The reaction H2O(g) → O(surface) + H2(g) on TiN (100) surface, bare before adsorption, with 5.6 × 10¹⁴ O atoms/cm² adsorbed (0.71 nm² cell) was studied in r2SCAN+rVV10 (remark: not checked against measurements; a rebuilt layer, which a real surface needn't reach), where its integral reaction energy at this coverage, averaged from zero coverage equals -0.99 eV.